Simulation summary

| crystal | symmetry | system | method | result |
|---|---|---|---|---|
| Au2Ti | I4/mmm | - | r2SCAN meta-GGA | E_f -0.48 eV atom⁻¹ |
| ZrHgO3 | R-3c | temperature: 300 | Boltzmann equation in PET-MAD, on a structure that the potential relaxed and DFT didn't | average κL at room temperature (MLIP, BTE) 7.08 W/(m·K); largest eigenvalue of the κl tensor at room temperature (MLIP + BTE) 7.17 W/(m·K); lattice thermal conductivity along the least conductive direction at room temperature (BTE, machine-learned potential) 7.03 W/(m·K); ratio of κL along the most conductive direction to that along the least conductive at room temperature (Boltzmann transport, ML interatomic potential) 1.02; average isotopically pure lattice thermal conductivity at room temperature (BTE, machine-learning potential) 7.15 W/(m·K); average phonon linewidth-to-frequency ratio at room temperature from the Boltzmann transport equation with a machine-learned interatomic potential 2.6 % |
| Co2LiP2 | I4/mmm | - | r2SCAN meta-GGA | volume 12.2 Å3/atom |
| Sc2Zr2Pt3Cu | Pn-3m | - | r2SCAN meta-GGA | bandwidth of hyperbolic dispersion 0.00 eV; CIELAB chroma C*ab 28; L* value 76; colour coordinate a* 3; b* 28; minimum plasma energy over polarizations 4.84 eV |
| sodium persulfate | P-1 | - | r2SCAN meta-GGA | magnetic moment per atom 0.00 μB/atom |
| half-Heusler NiMgSb | F-43m | wavelength: 555, thickness: 10 | DFT (PBEsol) | minimum plasma energy over polarizations 5.90 eV; median-to-maximum ratio of the plasma frequencies along the three principal axes 1; power reflection coefficient at 555 nm 22 %; negative of the ratio of the real to the imaginary part of the permittivity at 555 nm 0.00; L* value 57; colour coordinate a* 12 |
| Tl2ICl | R-3m | - | QSGW with the vertex | quasiparticle band gap from QSGW including vertex corrections 3.83 eV; Eg^dir (QSGW + vertex) 3.83 eV |
| SnY3N | Pm-3m | - | r2SCAN meta-GGA | magnetic moment per atom 0.00 μB/atom |